Computed values

- trigonal Ga2MnRh3 in P-3m1: PBEsol DOS within ~0.4 eV of EF 0.385 states/eV per atom, spin polarisation of the electronic states near the Fermi level 39.36 %, largest atomic spin magnetic moment 3.630 μ_B
- hexagonal AsAuN2Ti4 in P-6m2, P_{As}, 1 out of 4: r²SCAN+SOC DOS within ~0.4 eV of EF 0.449 states/eV per atom
- C15 TaV2 in Fd-3m: HSE06 DOS within ~0.4 eV of EF 1.120 states/eV per atom
- LaPtSn in P31m: PBEsol DOS within ~0.4 eV of EF 0.393 states/eV per atom
- trigonal Pt4Se10Sn in P-3m1, S_{Se} (site 5 of 5), doped with 2.5% sulfur: r²SCAN+D3(BJ) (remark: doubtful: differences from other cells or methods may come from unequal k-meshes, smearings or other settings) DOS within ~0.4 eV of EF 0.148 states/eV per atom
- monoclinic N3OTi8 in C2/m, Se_{N} (site 1 of 2), 1 out of 9: vdW-DF3-opt2 DOS within ~0.4 eV of EF 0.714 states/eV per atom
- L12 MnNi3 in Pm-3m, Co_{Ni}, 1 out of 24: PBEsol DOS within ~0.4 eV of EF 1.179 states/eV per atom, spin polarisation of the electronic states near the Fermi level 17.48 %, total spin magnetic moment of the cell 36.93 μ_B, largest atomic spin magnetic moment 3.028 μ_B
- cubic perovskite FeO3Sr in Pm-3m, Ge_{Fe}, doped with 12.5% germanium: HSE12s DOS within ~0.4 eV of EF 0.100 states/eV per atom, spin polarisation of the electronic states near the Fermi level 77.69 %, total spin magnetic moment of the cell 28 μ_B, largest atomic spin magnetic moment 4.037 μ_B
- orthorhombic AuSbTl in Pna21: PBEsol DOS within ~0.4 eV of EF 0.311 states/eV per atom
- trigonal Al3Ca3Ge2Zn in P31m: OFR2 DOS within ~0.4 eV of EF 0.306 states/eV per atom
- orthorhombic Au3Sb2 in Ibam, P_{Sb}, doped with 12.5% phosphorus: vdW-DF-cx DOS within ~0.4 eV of EF 0.410 states/eV per atom
- La2Rh3Au in R-3m, Ag substituting for Rh, 1 in 12: r²SCAN DOS within ~0.4 eV of EF 0.627 states/eV per atom
- Ag in Fm-3m, Al substituting for Ag, 1 in 27: PBEsol (remark: doubtful) DOS within ~0.4 eV of EF 0.314 states/eV per atom
- monoclinic Cs4H12Ni2PdPt in C2/m: r²SCAN+rVV10 DOS within ~0.4 eV of EF 0.148 states/eV per atom
- tetragonal PdSn3Sr in I4mm: optB88-vdW DOS within ~0.4 eV of EF 0.323 states/eV per atom
- monoclinic Fe2O4Y in C2/m, V_{Y}⁰, supercell size: 28 atoms: PBEsol DOS within ~0.4 eV of EF 0.505 states/eV per atom, spin polarisation of the electronic states near the Fermi level 6.41 %, total spin magnetic moment of the cell 0.235 μ_B, largest atomic spin magnetic moment 3.400 μ_B
- rhombohedral Au4In5Sn3 in R3m, Cd_{In} (site 1 of 5), doped with 20% cadmium: r²SCAN DOS within ~0.4 eV of EF 0.317 states/eV per atom
- monoclinic Al2Ru8TaZr5 in P2/m: HSE06 DOS within ~0.4 eV of EF 0.199 states/eV per atom
- tetragonal CoCrGa2Ir2Ti2 in P-4m2, vanadium replacing Cr, 1 out of 4: r²SCAN+rVV10 DOS within ~0.4 eV of EF 0.421 states/eV per atom, spin polarisation of the electronic states near the Fermi level -1.18 %, total spin magnetic moment of the cell 16.67 μ_B, largest atomic spin magnetic moment 2.923 μ_B
- hexagonal C2PSbSc4 in P-6m2, Bi_{Sb}, 1 out of 4: PBEsol DOS within ~0.4 eV of EF 0.262 states/eV per atom
- hexagonal Ir3Ru3W2 in P-6m2, V_{Ir}⁰, supercell size: 24 atoms: mBEEF DOS within ~0.4 eV of EF 0.644 states/eV per atom
- GaBAsSb in Pmm2, neutral As vacancy, 32-atom cell: HSE06 (remark: doubtful: a label or description may not fit the structure that was computed) DOS within ~0.4 eV of EF 0.100 states/eV per atom
- rhombohedral S2Ta in R-3m: LDA DOS within ~0.4 eV of EF 0.460 states/eV per atom
- Ti5V3C2N2 in Cm: MS-B86bl DOS within ~0.4 eV of EF 0.555 states/eV per atom